Calculated properties

We ran PBE on nickel monoaluminide (NiAl) [Amm2, no. 38] (Pm before optimization) and found that its density of states within about 0.2 eV of the Fermi level is 0.514 states/eV per atom and its energy relative to the Amm2 structure is 0.40 meV/atom.